compound; symmetry; system; measured; method; remark; enthalpy of formation [eV/atom]
Y4Sb2S3; P-6m2; -; -; optB88-vdW; -; -1.73
hexagonal GaS; P6₃mc, hexagonal; 2D sheet, thickness 1 layer; -; PBE+D3(BJ); -; -0.69
Hf3Ta2WN6; P-6; -; -; DFT-PBE; -; -1.20
Be3La2P4; P-6m2; -; -; PET-MAD-S 1.6 (machine-learned potential); -; -0.81
monoclinic Hf₂Sn₂Se₃S₅; Cm, monoclinic; 2D sheet, thickness 1 layer; -; PET-OMAD-S+D3(BJ) (machine-learned potential); -; -0.86
monoclinic GaAlIn₃Sb₅; Cm, monoclinic; -; -; DFT-PBEsol; -; -0.08
Y7ScIn4N12; I4/mmm; -; -; r2SCAN+rVV10; -; -1.35
HfTi2V2N5; Immm; -; -; DFT-PBE; doubtful: it includes the strain energy of another functional's geometry; -1.59
monoclinic Ta₂NbTe₆; Cm, monoclinic; -; -; PET-OMAD-S (machine-learned potential); -; -0.40
tetragonal LaYP₂O₈; I4̄m2, tetragonal; -; -; DFT-PBEsol; -; -3.12
orthorhombic Al₃GaAs₂Sb₂; Pmm2, orthorhombic; -; -; PET-MAD-S 1.6 (machine-learned potential); -; -0.38
orthorhombic ThGe₂; Cmcm, orthorhombic; -; -; DFT-r2SCAN; -; -0.66
GaAlNP; P3m1; -; -; PET-MAD-S 1.6 (machine-learned potential); -; -0.56
trigonal In₂GaAs₃; P3m1, trigonal; -; -; DFT-r2SCAN; doubtful: it includes the strain energy of another functional's geometry; -0.38
monoclinic InAl₂GaO₆; Cm, monoclinic; -; -; MACE-MPA-0 (machine-learned potential); -; -2.47
monoclinic Tl₃NSe₂S; Cm, monoclinic; -; -; DFT-r2SCAN; doubtful: it includes the strain energy of another functional's geometry; 0.04
Janus SnSSe; P3m1; sheet, 1 layer; -; PBE+D3(BJ); -; -0.35
monoclinic Mg₂ZnCd₃O₆; Cm, monoclinic; -; -; SevenNet-l3i5 (machine-learned potential); -; -1.60
rhombohedral In₅N₂As₃; R3m, rhombohedral; -; -; DFT-PBEsol; -; 0.11
Al6As2PSb3; Cm; -; -; r2SCAN+rVV10; doubtful: it includes the strain energy of another functional's geometry; -0.37
rhombohedral CdSiP₂; R3m, rhombohedral; -; CdSiP2 (I-42d): formation enthalpy = -108.8 kJ/mol; PBE+D3(BJ); doubtful: it includes the strain energy of another functional's geometry; 0.01
orthorhombic K₂AuBi; Cmcm, orthorhombic; -; -; MACE-MPA-0 (machine-learned potential); -; -0.44
spinel Cu₂GeO₄; -; -; -; SevenNet-0 (machine-learned potential); -; -0.99
monoclinic TaWSe₄; C2/m, monoclinic; 2D sheet, thickness 1 layer; -; PBE+D3(BJ); -; -0.55